formula & symmetry & system & expt. & method & remark & result \\
\hline
SnZrSe$_{4}$ & P$\bar{3}$m1 & - & - & PET-OMat-S (machine-learned potential) & doubtful: it includes the strain energy of another functional's geometry & energy of formation -0.84 eV/atom \\
Na6S5O & P31m & +3.6% biaxial strain in the (0001) plane, other dimensions held & - & PBEsol & - & mean distance to the nearest neighbour 2.286 Å; shortest distance from Na to its first shell of neighbours 2.288 Å \\
Al$_{3}$Ti$_{2}$C$_{4}$ & P6$_{3}$/mmc & - & - & MACE-MPA-0 (machine-learned potential) & without LO-TO splitting & top optical phonon 835 cm-1 \\
NbRuSe$_{4}$ & P$\bar{6}$m2 & - & - & r2SCAN & - & density of states within about 0.2 eV of the Fermi level 0.779 states/eV per atom \\
niobium(IV) selenide & - & freestanding sheet, uniaxially strained in-plane by +1.5%, normal to a shortest lattice vector & - & r2SCAN & - & density of states within about 0.2 eV of the Fermi level 0.907 states/eV per atom \\
yttrium orthoscandate & R$\bar{3}$c & - & - & PBE & - & volume 12.8 Å³/atom \\
ordered Ge$_{0.5}$SiSn$_{0.5}$C & Imm2 & - & - & r2SCAN+rVV10 & - & calculated band gap 0.00 eV \\
fcc copper & - & - & C44 75.3 GPa (fcc, single crystal, 298 K) & PBE & - & elastic constant C44 78.55 GPa \\
GaY$_{3}$N$_{4}$ & R$\bar{3}$m & - & - & PBEsol & - & shear modulus (Hill average) 72.25 GPa; Young's modulus (Hill average) 190.7 GPa; elastic constant C11 302.2 GPa; elastic constant C12 136.1 GPa; elastic constant C13 95.24 GPa \\
AlAgPtMn & F$\bar{4}$3m & - & - & LDA & - & net moment 0.91 μB/atom \\
Sc$_{3}$GaZn$_{2}$O$_{8}$ & R$\bar{3}$m & - & - & PBEsol & - & mean electron mass 0.32 m_e \\
NiCo$_{2}$Fe$_{2}$ & I4mm & - & - & LDA & - & net moment 1.78 μB/atom \\
Al$_{5}$NP$_{4}$ & Imm2 & - & - & PBE & - & lattice constant a 3.729 Å; lattice constant b 18.86 Å; lattice constant c 5.219 Å; density 2.468 g/cm³; mean distance to the nearest neighbour 2.198 Å; shortest distance from N to its first shell of neighbours 1.933 Å \\
Al$_{5}$Co$_{2}$Ru$_{3}$ & P2/m & - & - & PBE & - & density of states within about 0.2 eV of the Fermi level 0.642 states/eV per atom \\
Sb$_{2}$RuCoO$_{6}$ & P4mm & pressure: 1 GPa & - & rev-vdW-DF2 & - & net moment 0.24 μB/atom \\
Ti$_{4}$CdP$_{4}$S & I4/mmm & - & - & MACE-MPA-0 (machine-learned potential) & - & bulk modulus 64 GPa \\
TiNbWN3 & Pm & - & - & r2SCAN & - & mean distance from the Nb site to its 6 nearest neighbours 2.200 Å \\
antiperovskite AlLa$_{3}$C & - & +2.4% shear, axes [110] and [001] & - & SevenNet-l3i5 (machine-learned potential) & - & energy relative to the unstrained cell 1.120 meV/atom; shear stress 0.530 GPa \\
Tl$_{2}$SbBi & P4/mmm & uniaxial [001] strain of -1% & - & LDA & - & volume 28.6 Å³/atom \\
InBi$_{2}$SbS$_{6}$ & - & freestanding sheet & - & PBE & - & mean electron mass 0.26 m_e \\
ordered Mg$_{0.5}$Zn$_{0.5}$S$_{0.75}$Se$_{0.25}$ & P3m1 & +1.6% (0001) biaxial strain & - & PBEsol & - & volume 22.1 Å³/atom \\
antifluorite Mg2Ge & Fm-3m & - & - & PBE & without LO-TO splitting & top optical phonon 248 cm-1 \\
BePbS$_{2}$ & P3m1 & - & - & r2SCAN & - & mean electron mass 0.51 m_e \\
B20 manganese silicide & - & uniaxial [111] strain of +0.8% & - & MACE-MPA-0 (machine-learned potential) & - & energy relative to the unstrained cell 0.666 meV/atom; uniaxial stress, positive in tension 2.259 GPa \\